DFT results

crystal & symmetry & case & method & calculated smallest valence-to-conduction band gap at the same k-point [eV] \\
\hline
monoclinic Pd2TeSeS2 & Pc & uniaxial [001] strain of +3.6%, laterally clamped & hybrid DFT (HSE06) & 1.825 \\